DFT results

tetragonal Bi₂ZnO₄ (bismuth zinc oxide) in P4₂/mbc, #135 was studied in r2SCAN, where its electrons per atom (filled shells, O 2p) equals 5.1 and its band centre from the valence band top (filled shells, O 2p) equals -2.52 eV. rhombohedral Li₃YSe₃ (lithium yttrium selenide) in R3̄, #148 was studied in r2SCAN, where its elastic constant (C11) equals 73.1 GPa, its elastic constant (C12) equals 23.3 GPa, its elastic constant (C13) equals 24.6 GPa, its elastic constant (C33) equals 78.0 GPa, its elastic constant (C44) equals 29.8 GPa and its elastic constant (C14) equals 0.8 GPa. triclinic C₅H₁₃N₃O₄S in P1̄, #2 was studied in r²SCAN+rVV10, where its nearest neighbours (H–O) equals 0.98 Å, its nearest neighbours (H–N) equals 1.01 Å, its nearest neighbours (C–H) equals 1.08 Å, its nearest neighbours (C–O) equals 1.27 Å, its nearest neighbours (C–N) equals 1.31 Å and its nearest neighbours (C–S) equals 1.75 Å. triclinic FePS₃ in P1̄, #2 was studied in r²SCAN+SOC, where its orbital moments (spins along [−0.09 −0.28 1], Fe) equals 0.055 μB and its orbital moments (spins along [1 −0.96 0.08], Fe) equals 0.048 μB. Within r²SCAN+rVV10, triclinic C₄H₈AgBF₄S₂ in P1̄, #2 is found to have an energy above hull of 27 meV/atom, a cohesive energy of 4.32 eV/atom and a density of 2.43 g/cm³. tetragonal La-Ni-Ga compound LaNi₂Ga₂ in I4/mmm, #139 was studied in r2SCAN, where its states at the Fermi level per eV per atom of its element (La 5d) equals 0.81, its states at the Fermi level per eV per atom of its element (La 4f) equals 0.11, its states at the Fermi level per eV per atom of its element (Ni 3d) equals 0.64, its states at the Fermi level per eV per atom of its element (Ga 4s) equals 0.052 and its states at the Fermi level per eV per atom of its element (Ga 4p) equals 0.60. Within r2SCAN, monoclinic Pd₈Sn₂P (palladium tin phosphide) in C2/m, #12 is found to have a volume of 15.9 Å³ per atom. Within r2SCAN, monoclinic CrOSe₂Y in C2/m, #12 is found to have a volume of 17.6 Å³ per atom.